[r²SCAN] Fe3Al13 (R3c): ρ_calc = 3.77 g/cc, energy relative to the most stable decomposition products = 15 meV per atom, cohesive energy = 3.95 eV atom⁻¹, electronic density of states at the Fermi level N(E_F) = 0.42 per eV per atom
[r²SCAN] trigonal As2 Hf1 Mn1 (P-3m1, #164), (01-12) surface: vacuum work function = 4.49 eV
[r2SCAN+rVV10] orthorhombic O7 Pb2 Ta2 (Ima2, #46), (110) surface: surface energy γ = 1.04 J/m^2
[r²SCAN] YScIn14O24 (R3), no spin: formation energy from the elements = -2.07 eV atom⁻¹
[r2SCAN+rVV10] hexagonal N6 Pb2 Sc5 Zr2 (P6_3/mmc, #194): magnetization M = 0.00 μB per atom
[DD-RSH-CAM] pyrochlore Sc2Si2O7 (Fd-3m): theoretical smallest vertical gap relative to the band gap E_g, both from DD-RSH-CAM = 0.11 eV
[r²SCAN] orthorhombic Co1 Tc3 (Pmmn, #59): ρ_calc = 11.10 g/cc, energy relative to the most stable decomposition products = 13 meV per atom, cohesive energy = 5.87 eV atom⁻¹, electronic density of states at the Fermi level N(E_F) = 0.78 per eV per atom
[r2SCAN with independent particles and HSE06's gap, at long wavelengths] tetragonal Li1 Na1 O1 (P4/nmm, #129), gap: HSE06, wavelength: 589, thickness: 500: long-wavelength refractive index (IPA) = 1.61, zero-frequency birefringence at the independent-particle level = 0.027
[r²SCAN] Ta16S31 (R3m): ρ_calc = 6.49 g/cc, energy relative to the most stable decomposition products = 33 meV per atom, cohesive energy = 5.84 eV atom⁻¹, electronic density of states at the Fermi level N(E_F) = 0.27 per eV per atom
[r2SCAN+rVV10] monoclinic Al1 I5 Nb1 Te2 (C2/m, #12): modulus of elasticity in shear = 7 GPa, Young's modulus E = 18 GPa
[r2SCAN+rVV10] orthorhombic Mg2 O4 Pd1 (Imma, #74): ρ_calc = 4.80 g/cc, energy relative to the most stable decomposition products = 18 meV per atom, cohesive energy = 4.76 eV atom⁻¹
[GGA-PBEsol] hexagonal Bi3 Ir3 O2 Zr10 (P-62m, #189): compression modulus = 150 GPa